{"formula": "clean a-InGaZnO₄ slab", "case": "Cl atom (bonded to Ga of the surface) of reacted SiH2Cl2 (split into ClH2Si (on O and Zn) and Cl (on Ga)), adsorbate coverage of 0.86 per nm²", "xc": "r2SCAN+rVV10", "remark": "one small patch, and a learned potential made the glass; other products may be lower", "bond length Cl-Ga (to the surface) [Å]": 2.14, "height above the adsorbate-free surface's top heavy atom [Å]": -0.1}